Relaxed structures from a DFT study of interstitial V at the Frank partial of interstitial type in Si (Fd-3m)

They can include metastable forms and reference structures, such as a clean host or a free molecule. Learned potentials proposed many of the starting structures, and made any amorphous part.

The defect in the dipole's cell (Si624V, charge +1, net moment 4 μB), relaxed in r2SCAN:
625
Lattice="20.0514 -20.3168 -0.0005 20.2121 20.3168 -0.0013 0 0 15.3992" pbc="T T T"
Si 25.358 -12.392 0.02
Si 18.65 -9.757 0.015
Si 14.124 -9.155 -0.001
Si 20.898 -9.009 0.038
Si 14.136 -6.764 0.04
Si 25.536 6.809 0.014
Si 18.794 9.022 0.04
Si 21.042 9.773 0.017
Si 14.335 12.401 0.022
Si 25.372 -10.049 0.059
Si 27.656 -9.52 0.105
Si 27.652 -7.139 0.122
Si 20.921 -6.658 0.08
Si 29.916 -6.558 0.135
Si 23.2 -5.972 0.102
Si 16.37 -5.895 0.066
Si 23.24 -3.596 0.144
Si 16.381 -3.515 0.118
Si 11.8 -2.806 0.118
Si 18.659 -2.737 0.13
Si 21.033 2.75 0.133
Si 27.919 2.816 0.133
Si 23.311 3.539 0.115
Si 16.45 3.606 0.142
Si 23.312 5.918 0.063
Si 16.491 5.982 0.102
Si 9.775 6.563 0.133
Si 18.769 6.671 0.08
Si 12.039 7.144 0.121
Si 12.036 9.526 0.105
Si 14.32 10.057 0.061
Si 29.934 -4.161 0.182
Si 25.528 -2.891 0.174
Si 18.708 -0.365 0.195
Si 20.983 0.378 0.196
Si 14.164 2.897 0.169
Si 9.757 4.166 0.177
Si 25.514 -0.469 0.29
Si 14.174 0.476 0.281
Si 11.914 -0.291 0.425
Si 27.773 0.289 0.47
Si 8.302 -1.337 1.47
Si 31.388 1.334 1.457
Si 6.014 -1.135 1.595
Si 33.679 1.148 1.592
Si 19.75 -19.147 1.747
Si 35.845 -1.945 1.735
Si 33.734 -1.115 1.652
Si 5.955 1.127 1.653
Si 3.845 1.957 1.736
Si 37.815 1.98 1.728
Si 22.09 18.35 1.729
Si 19.943 19.159 1.747
Si 17.567 -15.996 1.831
Si 6.386 -4.765 1.838
Si 8.504 -3.632 1.837
Si 31.242 3.624 1.844
Si 33.333 4.791 1.829
V 28.955 4.942 1.802
Si 22.131 16.008 1.833
Si 24.119 -16.061 1.867
Si 19.76 -15.203 1.85
Si 26.442 -13.251 1.945
Si 13.097 -13.202 1.859
Si 19.754 -12.872 1.894
Si 15.275 -12.225 1.883
Si 21.989 -12.144 1.918
Si 15.276 -9.869 1.921
Si 10.836 -9.536 1.883
Si 17.504 -9.015 1.944
Si 10.861 -7.165 1.883
Si 33.329 -4.731 1.898
Si 35.624 -4.245 1.868
Si 6.363 4.74 1.897
Si 28.803 7.368 1.885
Si 22.188 9.034 1.946
Si 28.887 9.706 1.876
Si 24.415 9.892 1.924
Si 17.704 12.155 1.92
Si 24.429 12.249 1.885
Si 19.938 12.885 1.896
Si 26.612 13.226 1.863
Si 13.25 13.26 1.946
Si 19.936 15.215 1.852
Si 28.739 -10.439 2.033
Si 22.009 -9.809 1.961
Si 24.284 -9.184 1.986
Si 30.999 -7.492 2.045
Si 24.304 -6.821 2.024
Si 17.518 -6.654 1.987
Si 12.984 -6.017 1.968
Si 19.78 -5.881 2.008
Si 12.969 -3.584 2.034
Si 19.909 5.894 2.009
Si 26.641 6.107 1.971
Si 13.105 6.209 2.05
Si 22.17 6.673 1.99
Si 15.385 6.829 2.024
Si 8.694 7.498 2.043
Si 15.407 9.192 1.988
Si 17.682 9.82 1.962
Si 10.954 10.445 2.034
Si 26.585 -6.206 2.051
Si 26.619 -3.8 2.089
Si 19.81 -3.517 2.051
Si 28.9 -3.165 2.145
Si 22.098 -2.789 2.072
Si 15.229 -2.731 2.05
Si 22.118 -0.411 2.13
Si 17.569 0.424 2.127
Si 24.447 2.747 2.054
Si 17.593 2.8 2.07
Si 10.792 3.159 2.137
Si 19.881 3.531 2.053
Si 26.725 3.566 2.094
Si 13.07 3.802 2.085
Si 15.303 -0.337 2.178
Si 24.389 0.343 2.189
Si 10.878 0.721 2.425
Si 28.809 -0.735 2.454
Si 8.828 -0.067 3.333
Si 30.858 0.078 3.333
Si 5.038 -1.926 3.542
Si 34.655 1.937 3.541
Si 32.533 -1.586 3.573
Si 2.883 -1.158 3.644
Si 36.811 1.17 3.642
Si 7.155 1.597 3.572
Si 20.761 -18.342 3.676
Si 36.845 -1.143 3.659
Si 2.847 1.155 3.66
Si 34.521 4.227 3.748
Si 18.931 18.354 3.676
Si 20.834 -16 3.771
Si 23.05 -15.262 3.795
Si 16.474 -15.226 3.761
Si 16.433 -12.905 3.806
Si 23.078 -12.949 3.84
Si 18.645 -12.099 3.824
Si 11.956 -10.228 3.81
Si 14.118 -9.161 3.848
Si 9.708 -6.533 3.802
Si 5.182 -4.215 3.753
Si 9.728 -4.144 3.786
Si 32.245 -3.874 3.82
Si 7.446 3.882 3.818
Si 29.937 4.044 3.844
Si 29.98 6.556 3.775
Si 32.115 7.722 3.767
Si 27.729 10.26 3.827
Si 21.049 12.113 3.825
Si 27.783 12.626 3.796
Si 23.261 12.922 3.806
Si 16.613 12.96 3.841
Si 23.226 15.243 3.763
Si 16.643 15.274 3.796
Si 18.86 16.012 3.772
Si 25.357 -12.392 3.87
Si 25.371 -10.049 3.91
Si 18.647 -9.759 3.866
Si 20.895 -9.013 3.889
Si 14.133 -6.768 3.889
Si 20.916 -6.664 3.93
Si 16.368 -5.897 3.916
Si 23.31 5.913 3.923
Si 18.769 6.671 3.931
Si 25.537 6.796 3.924
Si 18.794 9.022 3.89
Si 25.569 9.187 3.855
Si 21.042 9.773 3.869
Si 14.32 10.058 3.91
Si 14.335 12.401 3.872
Si 27.656 -9.521 3.955
Si 27.652 -7.14 3.973
Si 29.917 -6.562 3.987
Si 23.194 -5.981 3.953
Si 29.936 -4.167 4.036
Si 23.231 -3.608 3.995
Si 16.38 -3.517 3.968
Si 25.514 -2.91 4.024
Si 11.8 -2.807 3.97
Si 18.658 -2.738 3.981
Si 18.706 -0.366 4.045
Si 20.981 0.376 4.048
Si 21.03 2.748 3.982
Si 27.874 2.701 4.021
Si 14.164 2.897 4.019
Si 23.309 3.534 3.982
Si 16.45 3.606 3.993
Si 9.758 4.166 4.027
Si 16.491 5.981 3.952
Si 9.776 6.563 3.983
Si 12.039 7.144 3.971
Si 12.036 9.526 3.955
Si 25.492 -0.499 4.144
Si 14.174 0.475 4.131
Si 11.914 -0.292 4.275
Si 27.75 0.222 4.318
Si 8.302 -1.336 5.32
Si 31.387 1.348 5.318
Si 6.014 -1.135 5.445
Si 33.677 1.148 5.444
Si 33.735 -1.114 5.502
Si 5.955 1.126 5.503
Si 19.75 -19.147 5.596
Si 35.846 -1.945 5.584
Si 3.846 1.957 5.585
Si 37.815 1.98 5.577
Si 22.09 18.35 5.578
Si 19.943 19.159 5.595
Si 24.12 -16.06 5.716
Si 17.564 -15.996 5.681
Si 19.758 -15.203 5.7
Si 13.067 -13.199 5.703
Si 19.754 -12.872 5.745
Si 15.257 -12.227 5.728
Si 10.809 -9.576 5.735
Si 10.856 -7.195 5.734
Si 6.386 -4.763 5.688
Si 33.33 -4.731 5.748
Si 35.624 -4.245 5.718
Si 8.504 -3.631 5.688
Si 31.212 3.65 5.722
Si 6.364 4.741 5.747
Si 33.32 4.795 5.678
Si 28.832 7.185 5.722
Si 28.893 9.576 5.729
Si 24.428 12.251 5.736
Si 19.938 12.885 5.746
Si 26.61 13.228 5.716
Si 19.936 15.216 5.702
Si 22.13 16.008 5.683
Si 26.442 -13.251 5.794
Si 21.988 -12.145 5.768
Si 15.271 -9.871 5.771
Si 22.008 -9.81 5.811
Si 24.284 -9.185 5.837
Si 17.5 -9.017 5.794
Si 17.515 -6.656 5.837
Si 12.977 -6.03 5.818
Si 26.716 6.02 5.822
Si 22.166 6.671 5.845
Si 22.189 9.033 5.797
Si 15.407 9.192 5.837
Si 17.682 9.82 5.812
Si 24.416 9.894 5.778
Si 17.704 12.155 5.769
Si 13.25 13.259 5.796
Si 28.739 -10.44 5.883
Si 31 -7.494 5.896
Si 24.303 -6.823 5.875
Si 26.584 -6.208 5.902
Si 19.777 -5.884 5.858
Si 26.617 -3.803 5.941
Si 12.966 -3.593 5.884
Si 19.807 -3.521 5.902
Si 22.094 -2.793 5.923
Si 15.226 -2.735 5.9
Si 24.455 2.735 5.911
Si 17.592 2.799 5.92
Si 19.88 3.53 5.904
Si 26.715 3.58 5.902
Si 13.07 3.802 5.935
Si 19.907 5.893 5.861
Si 13.106 6.21 5.9
Si 15.385 6.829 5.874
Si 8.693 7.498 5.893
Si 10.954 10.444 5.884
Si 28.899 -3.174 6.002
Si 22.114 -0.417 5.982
Si 15.302 -0.34 6.028
Si 24.378 0.34 6.038
Si 17.567 0.422 5.978
Si 10.792 3.158 5.987
Si 28.813 -0.748 6.304
Si 10.878 0.721 6.275
Si 8.827 -0.067 7.183
Si 30.862 0.075 7.181
Si 5.038 -1.926 7.392
Si 32.537 -1.588 7.422
Si 7.155 1.598 7.422
Si 34.655 1.94 7.389
Si 20.762 -18.342 7.525
Si 2.883 -1.158 7.494
Si 36.846 -1.143 7.508
Si 2.848 1.155 7.51
Si 36.81 1.17 7.491
Si 18.932 18.355 7.525
Si 20.835 -16.001 7.62
Si 23.051 -15.262 7.644
Si 16.469 -15.226 7.61
Si 9.707 -6.541 7.648
Si 5.182 -4.215 7.604
Si 9.728 -4.15 7.634
Si 29.949 4.165 7.645
Si 34.513 4.23 7.598
Si 29.986 6.554 7.646
Si 32.117 7.721 7.638
Si 27.787 12.608 7.637
Si 23.226 15.243 7.614
Si 16.644 15.273 7.645
Si 18.859 16.013 7.622
Si 16.425 -12.905 7.65
Si 23.078 -12.949 7.69
Si 25.357 -12.392 7.72
Si 18.64 -12.098 7.671
Si 11.954 -10.232 7.662
Si 18.647 -9.758 7.715
Si 14.115 -9.163 7.699
Si 20.896 -9.011 7.738
Si 14.132 -6.771 7.74
Si 32.246 -3.874 7.67
Si 7.446 3.882 7.668
Si 25.559 6.779 7.74
Si 18.795 9.021 7.74
Si 25.579 9.174 7.697
Si 21.043 9.772 7.719
Si 27.741 10.24 7.656
Si 21.049 12.112 7.675
Si 14.335 12.4 7.721
Si 23.261 12.922 7.657
Si 16.613 12.959 7.691
Si 25.372 -10.05 7.76
Si 27.656 -9.521 7.805
Si 27.652 -7.14 7.824
Si 20.919 -6.66 7.78
Si 29.918 -6.564 7.839
Si 23.198 -5.974 7.802
Si 16.366 -5.899 7.766
Si 23.238 -3.598 7.844
Si 16.379 -3.518 7.818
Si 11.799 -2.811 7.819
Si 18.656 -2.739 7.831
Si 21.029 2.747 7.834
Si 27.889 2.809 7.834
Si 23.305 3.528 7.826
Si 16.45 3.605 7.843
Si 23.323 5.908 7.768
Si 16.491 5.981 7.803
Si 9.776 6.563 7.833
Si 18.769 6.67 7.783
Si 12.039 7.144 7.821
Si 12.036 9.526 7.806
Si 14.32 10.057 7.76
Si 29.936 -4.171 7.889
Si 25.525 -2.893 7.874
Si 18.704 -0.367 7.896
Si 20.978 0.375 7.899
Si 14.164 2.896 7.869
Si 9.758 4.166 7.877
Si 25.513 -0.472 7.989
Si 14.174 0.474 7.981
Si 11.914 -0.294 8.125
Si 27.774 0.29 8.139
Si 8.302 -1.338 9.169
Si 31.39 1.346 9.167
Si 6.015 -1.134 9.294
Si 33.741 -1.116 9.349
Si 33.678 1.146 9.291
Si 19.751 -19.147 9.445
Si 35.85 -1.947 9.434
Si 5.955 1.127 9.352
Si 3.845 1.957 9.435
Si 37.817 1.981 9.426
Si 22.09 18.351 9.428
Si 19.943 19.159 9.445
Si 17.568 -15.994 9.527
Si 19.761 -15.202 9.548
Si 6.388 -4.771 9.535
Si 8.504 -3.635 9.536
Si 31.194 3.643 9.528
Si 33.308 4.784 9.531
Si 22.129 16.01 9.531
Si 24.12 -16.061 9.566
Si 26.442 -13.251 9.644
Si 13.08 -13.207 9.559
Si 19.752 -12.871 9.592
Si 15.262 -12.23 9.581
Si 21.987 -12.144 9.617
Si 15.272 -9.872 9.62
Si 10.807 -9.572 9.585
Si 17.5 -9.017 9.644
Si 10.855 -7.193 9.583
Si 33.33 -4.733 9.597
Si 35.625 -4.247 9.568
Si 6.363 4.74 9.597
Si 28.833 7.213 9.579
Si 22.193 9.03 9.645
Si 28.886 9.592 9.583
Si 24.422 9.886 9.62
Si 17.704 12.155 9.618
Si 24.431 12.244 9.582
Si 19.937 12.885 9.595
Si 26.615 13.218 9.559
Si 13.251 13.258 9.646
Si 19.936 15.216 9.551
Si 28.739 -10.44 9.733
Si 22.009 -9.809 9.66
Si 24.285 -9.183 9.686
Si 31 -7.495 9.748
Si 24.305 -6.82 9.724
Si 17.517 -6.656 9.687
Si 12.976 -6.03 9.668
Si 19.779 -5.882 9.708
Si 12.966 -3.593 9.734
Si 26.723 3.605 9.745
Si 19.913 5.893 9.709
Si 26.716 6.043 9.67
Si 13.105 6.209 9.749
Si 22.176 6.669 9.689
Si 15.384 6.828 9.724
Si 8.694 7.498 9.743
Si 15.407 9.192 9.687
Si 17.681 9.82 9.661
Si 10.954 10.444 9.736
Si 26.585 -6.204 9.751
Si 26.62 -3.797 9.789
Si 19.809 -3.519 9.751
Si 28.898 -3.156 9.844
Si 22.097 -2.789 9.772
Si 15.226 -2.735 9.75
Si 22.12 -0.413 9.83
Si 17.567 0.423 9.828
Si 24.464 2.745 9.756
Si 17.593 2.799 9.772
Si 10.792 3.158 9.836
Si 19.881 3.53 9.755
Si 13.07 3.802 9.785
Si 15.302 -0.34 9.879
Si 24.386 0.349 9.884
Si 28.809 -0.719 10.138
Si 10.878 0.72 10.124
Si 8.827 -0.067 11.031
Si 30.867 0.065 11.022
Si 5.037 -1.926 11.24
Si 34.66 1.938 11.236
Si 32.543 -1.593 11.268
Si 2.882 -1.158 11.344
Si 36.814 1.169 11.34
Si 7.154 1.597 11.272
Si 20.761 -18.342 11.375
Si 5.182 -4.215 11.449
Si 36.847 -1.144 11.358
Si 2.847 1.155 11.36
Si 34.527 4.229 11.437
Si 18.933 18.354 11.375
Si 20.834 -16 11.469
Si 23.05 -15.262 11.494
Si 16.479 -15.225 11.457
Si 16.431 -12.904 11.502
Si 23.078 -12.948 11.539
Si 18.644 -12.097 11.522
Si 11.956 -10.229 11.51
Si 14.116 -9.161 11.548
Si 9.706 -6.538 11.498
Si 9.727 -4.148 11.484
Si 32.247 -3.877 11.519
Si 7.446 3.882 11.518
Si 29.949 4.173 11.457
Si 29.988 6.562 11.492
Si 32.121 7.724 11.486
Si 25.579 9.181 11.55
Si 27.74 10.247 11.51
Si 21.049 12.113 11.523
Si 27.786 12.613 11.491
Si 23.26 12.922 11.501
Si 16.614 12.958 11.541
Si 23.226 15.244 11.46
Si 16.645 15.272 11.495
Si 18.86 16.012 11.472
Si 25.357 -12.391 11.569
Si 25.372 -10.048 11.609
Si 18.649 -9.757 11.565
Si 20.898 -9.009 11.588
Si 14.133 -6.769 11.589
Si 20.921 -6.658 11.629
Si 16.368 -5.897 11.615
Si 23.326 5.912 11.619
Si 18.769 6.671 11.629
Si 25.56 6.789 11.59
Si 18.795 9.021 11.589
Si 21.042 9.772 11.565
Si 14.32 10.057 11.61
Si 14.335 12.401 11.572
Si 27.657 -9.52 11.655
Si 27.653 -7.137 11.672
Si 29.916 -6.556 11.687
Si 23.2 -5.971 11.652
Si 29.934 -4.157 11.735
Si 23.241 -3.595 11.693
Si 16.38 -3.517 11.668
Si 25.527 -2.888 11.723
Si 11.798 -2.81 11.668
Si 18.659 -2.738 11.68
Si 18.708 -0.365 11.745
Si 20.984 0.378 11.747
Si 21.036 2.75 11.684
Si 27.891 2.821 11.681
Si 14.163 2.896 11.719
Si 23.316 3.532 11.675
Si 16.449 3.606 11.693
Si 9.758 4.166 11.727
Si 16.491 5.981 11.651
Si 9.776 6.562 11.683
Si 12.039 7.144 11.671
Si 12.037 9.525 11.656
Si 25.516 -0.466 11.836
Si 14.173 0.475 11.83
Si 11.914 -0.293 11.975
Si 27.774 0.303 11.987
Si 8.302 -1.335 13.018
Si 31.401 1.328 13.002
Si 6.014 -1.135 13.143
Si 33.689 1.14 13.138
Si 33.742 -1.122 13.198
Si 5.954 1.126 13.202
Si 19.75 -19.147 13.296
Si 35.852 -1.95 13.284
Si 3.845 1.957 13.285
Si 37.816 1.98 13.276
Si 31.252 3.635 13.293
Si 22.09 18.349 13.278
Si 19.943 19.158 13.296
Si 24.119 -16.06 13.416
Si 17.567 -15.996 13.378
Si 19.761 -15.202 13.399
Si 13.079 -13.196 13.409
Si 19.755 -12.871 13.443
Si 15.265 -12.225 13.432
Si 10.811 -9.569 13.434
Si 10.857 -7.19 13.432
Si 6.385 -4.761 13.384
Si 33.331 -4.733 13.447
Si 35.626 -4.248 13.417
Si 8.503 -3.63 13.384
Si 6.363 4.74 13.446
Si 33.343 4.797 13.375
Si 28.841 7.207 13.434
Si 28.893 9.591 13.432
Si 24.427 12.254 13.43
Si 19.938 12.884 13.445
Si 26.609 13.232 13.405
Si 19.937 15.215 13.401
Si 22.131 16.007 13.381
Si 26.441 -13.251 13.494
Si 21.989 -12.143 13.467
Si 15.276 -9.868 13.469
Si 22.01 -9.808 13.51
Si 24.285 -9.182 13.536
Si 17.504 -9.015 13.493
Si 17.519 -6.653 13.536
Si 12.978 -6.027 13.517
Si 26.72 6.05 13.519
Si 22.168 6.673 13.533
Si 22.189 9.035 13.493
Si 15.407 9.192 13.537
Si 17.682 9.82 13.511
Si 24.414 9.899 13.464
Si 17.704 12.155 13.469
Si 13.251 13.259 13.496
Si 28.739 -10.439 13.583
Si 30.999 -7.492 13.595
Si 24.306 -6.819 13.573
Si 26.586 -6.202 13.601
Si 19.781 -5.88 13.557
Si 26.621 -3.794 13.638
Si 12.966 -3.591 13.583
Si 19.811 -3.517 13.601
Si 22.099 -2.787 13.621
Si 15.227 -2.734 13.599
Si 24.475 2.748 13.608
Si 17.593 2.799 13.62
Si 19.881 3.531 13.602
Si 26.737 3.619 13.602
Si 13.07 3.802 13.634
Si 19.908 5.894 13.557
Si 13.106 6.209 13.599
Si 15.385 6.829 13.573
Si 8.693 7.498 13.592
Si 10.954 10.445 13.584
Si 28.897 -3.148 13.696
Si 22.124 -0.41 13.679
Si 15.303 -0.339 13.728
Si 17.569 0.423 13.676
Si 24.392 0.351 13.735
Si 10.791 3.158 13.686
Si 28.804 -0.704 13.992
Si 10.878 0.721 13.974
Si 8.827 -0.067 14.882
Si 30.863 0.074 14.871
Si 5.038 -1.926 15.091
Si 32.539 -1.589 15.118
Si 7.154 1.597 15.122
Si 34.657 1.934 15.087
Si 20.761 -18.342 15.225
Si 2.883 -1.158 15.194
Si 36.846 -1.145 15.209
Si 2.847 1.155 15.21
Si 36.813 1.168 15.191
Si 30.052 4.108 15.226
Si 18.932 18.353 15.226
Si 20.834 -16.001 15.32
Si 23.05 -15.262 15.344
Si 16.477 -15.226 15.309
Si 9.707 -6.531 15.344
Si 5.182 -4.215 15.302
Si 9.727 -4.142 15.333
Si 34.525 4.223 15.294
Si 30.015 6.579 15.343
Si 32.135 7.737 15.349
Si 27.724 10.269 15.336
Si 27.781 12.632 15.334
Si 23.226 15.243 15.313
Si 16.644 15.272 15.346
Si 18.861 16.011 15.322
Si 16.434 -12.904 15.351
Si 23.078 -12.948 15.389
Si 18.646 -12.097 15.371
Si 11.964 -10.217 15.358
Si 32.246 -3.874 15.369
Si 7.445 3.882 15.368
Si 25.566 9.196 15.394
Si 21.049 12.113 15.374
Si 23.261 12.921 15.355
Si 16.614 12.959 15.391
